hexagonal CoNi<sub>2</sub>InSb (P-6m2, hexagonal), (11-20)-oriented surface, 6.2 Å thin film
functional: GGA-PBEsol
surface energy: 1.36 J/m²

tetragonal VGa<sub>3</sub> (I4/mmm, tetragonal), (100)-oriented surface, 5.5 Å thin film
functional: WC
remark: doubtful: it includes the strain energy of another functional's geometry
surface energy: 1.64 J/m²

BaCdO2 (Pnma), (001) surface, 6.0 Å film
functional: HSE
surface energy: 0.72 J/m²

hexagonal La<sub>2</sub>PdNiSb<sub>2</sub> (P-6m2, hexagonal), (11-20)-oriented surface, 9.0 Å thin film
functional: PET-OMat-S (machine-learned potential)
surface energy: 0.95 J/m²